Simulation summary

monoclinic ordered CsK0.5Rb0.5Te3 (Cm, #8) by HSE06 → energy of mixing from CsRbTe3 and CsKTe3 in the Cmc21 structure 0.579 meV/atom